| Compound | Case | Method | Remark | Energy relative to 0.5 anatase TiO2 + 0.5 rutile SnO2 [meV per formula unit] |
|---|---|---|---|---|
| coherent periodic TiO2/SnO2 multilayer in the anatase structure with (100)-oriented layers | repeating sequence of 1 then 1 cation planes, unstressed cell | DFT (PBEsol) | not checked against measurements | 190.7 |